* freestanding ZrO2 membrane with (001) faces and 6 cation layers, derived from the polar oIII polymorph (Pca2_1), polar c axis, 2 O replaced by 2 F apiece on each surface per 27 Å² cell, faces labeled by the as-cut polarization: r2SCAN+rVV10 (remark: not checked against measurements; the film left that phase as it relaxed, and what it became depends on the search) excess stress per face along the cell's 5.06 Å edge (positive if tensile) -4.86 N/m, excess stress per face perpendicular to the cell's 5.06 Å edge (positive if tensile) -5.60 N/m, magnitude of the shear excess stress per face along the cell's 5.06 Å edge 0.02 N/m
* vacuum-separated Hf0.5Zr0.5O2 (112) slab containing 8 cation planes and constructed from the tetragonal structure (space group P42/nmc), (hkl) in the 3.6 × 3.6 × 5.2 Å cell setting, Hf/Zr ordered in alternate planes, 1×2 in-plane supercell, no adsorbates: r2SCAN+rVV10 (remark: not checked against measurements; the film left that phase as it relaxed, and what it became depends on the search) excess stress per face along the cell's 5.06 Å edge (positive if tensile) -2.81 N/m, excess stress per face perpendicular to the cell's 5.06 Å edge (positive if tensile) -0.31 N/m, magnitude of the shear excess stress per face along the cell's 5.06 Å edge 0.01 N/m